Calculated properties

Compound; Symmetry; Method; Shear modulus [GPa]; Young's modulus [GPa]; Poisson ratio; Density [g/cm³]; Hydrostatic bulk modulus [GPa]; Universal anisotropy index
MnTaV; Imma, No. 74; r²SCAN; 100; 255; 0.27; 11.2; 189; 0.13
ordered Ge₀.₅Si₀.₅; C2/m, No. 12; r²SCAN; 54.6; 133; 0.22; 3.81; 78.8; 0.20
La₈P₃SeTe₄; R3̄m, No. 166; r2SCAN+rVV10; 37.7; 95.4; 0.26; 6.08; 67.7; 1.7
Co5Ir3; Cmmm; r²SCAN; 111; 289; 0.30; 14.5; 240; 0.76
HgFe(SCN)4; I-4; r²SCAN; 4.4; 11.3; 0.28; 2.87; 6.1; 3.2
AuYb; Pm3̄m, No. 221; r²SCAN; 28.9; 76.8; 0.33; 13.6; 74.0; 0.24
AuC₂SbTi₄; P6̄m2, No. 187; r²SCAN; 71.6; 187; 0.30; 7.72; 158; 0.17
Cu₂Ti₃W; P4/mmm, No. 123; r²SCAN; 51.2; 138; 0.35; 8.40; 147; 0.39
NbNiPtRu; Pmmm, No. 47; r²SCAN; 135; 346; 0.28; 13.2; 261; 0.40
BaCa2LaCu; P4/mmm; r²SCAN; 12.9; 32.5; 0.26; 3.52; 22.8; 0.33
IrSi₃Y; I4mm, No. 107; r²SCAN; 65.5; 170; 0.30; 7.12; 138; 0.06
NiAu3; P4/mmm; r²SCAN; 32.9; 92.5; 0.40; 17.2; 162; 3.3